First-principles data

Cs2VF6 in Cmcm by r2SCAN+U -> electron density of states mass 17 m_e, effective density of conduction states at 300 K 1.7e+21 per cm³, distance to the next conduction band of its spin 0.00 eV, distance to the conduction bottom of the other spin 0.76 eV, hole density of states mass 19 m_e, effective density of valence states at 300 K 2.1e+21 per cm³
Ga27As26N in P1 by DFT-r2SCAN -> electron density of states mass 0.056 m_e, effective density of conduction states at 300 K 3.3e+17 per cm³, distance to the next conduction band 1.14 eV, hole mass 0.44 m_e, hole density of states mass 1.1 m_e, effective density of valence states at 300 K 2.8e+19 per cm³
NiCoCrO4 in P41 by r2SCAN+U -> electron density of states mass 1.9 m_e, effective density of conduction states at 300 K 6.5e+19 per cm³, distance to the next conduction band of its spin 0.00 eV, distance to the conduction bottom of the other spin 0.38 eV, hole mass 6.2 m_e, hole density of states mass 6.9 m_e
K3Ag3As2 in R-3m by r2SCAN+rVV10 -> electron density of states mass 0.42 m_e, effective density of conduction states at 300 K 6.9e+18 per cm³, distance to the next conduction band 0.95 eV, hole mass 0.90 m_e, hole density of states mass 1.4 m_e, effective density of valence states at 300 K 4.4e+19 per cm³
AgPdO(PO4) in P-1 by DFT-r2SCAN -> electron density of states mass 5.9 m_e, effective density of conduction states at 300 K 3.6e+20 per cm³, distance to the next conduction band of its spin 0.19 eV, hole mass 6.1 m_e, hole density of states mass 7.4 m_e, effective density of valence states at 300 K 5e+20 per cm³
AgTeO3 in P21/m by DFT-r2SCAN -> electron density of states mass 2.3 m_e, effective density of conduction states at 300 K 9e+19 per cm³, distance to the next conduction band 0.89 eV, hole mass 3.8 m_e, hole density of states mass 5.3 m_e, effective density of valence states at 300 K 3e+20 per cm³
CsLa(SeO3)2 in C2/c by DFT-r2SCAN -> electron density of states mass 5.9 m_e, effective density of conduction states at 300 K 3.6e+20 per cm³, distance to the next conduction band 0.12 eV, hole mass 4.3 m_e, hole density of states mass 5.4 m_e, effective density of valence states at 300 K 3.2e+20 per cm³
iron tetraphosphide (FeP4) in P21/c by DFT-r2SCAN -> electron density of states mass 1.4 m_e, effective density of conduction states at 300 K 4.1e+19 per cm³, distance to the next conduction band 0.38 eV, hole mass 0.79 m_e, hole density of states mass 1.6 m_e, effective density of valence states at 300 K 5e+19 per cm³
Tl2FeVF6 in I4/mmm by r2SCAN+U -> electron density of states mass 0.70 m_e, effective density of conduction states at 300 K 1.5e+19 per cm³, distance to the next conduction band of its spin 0.10 eV, hole density of states mass 21 m_e, effective density of valence states at 300 K 2.5e+21 per cm³, distance to the next valence band of its spin 0.02 eV
BaMgTaN3 in Cmcm by DFT-r2SCAN -> electron density of states mass 0.66 m_e, effective density of conduction states at 300 K 1.3e+19 per cm³, distance to the next conduction band 1.05 eV, hole mass 0.75 m_e, hole density of states mass 3.0 m_e, effective density of valence states at 300 K 1.3e+20 per cm³
CsKSe in Pnma by r2SCAN+rVV10 -> electron density of states mass 0.29 m_e, effective density of conduction states at 300 K 3.8e+18 per cm³, distance to the next conduction band 0.53 eV, hole mass 4.7 m_e, hole density of states mass 6.2 m_e, effective density of valence states at 300 K 3.9e+20 per cm³
C8H2I3NO4Pb in P31 by r2SCAN+rVV10 -> electron density of states mass 1.9 m_e, effective density of conduction states at 300 K 6.6e+19 per cm³, distance to the next conduction band 0.00 eV, hole mass 2.6 m_e, hole density of states mass 2.2 m_e, effective density of valence states at 300 K 8.4e+19 per cm³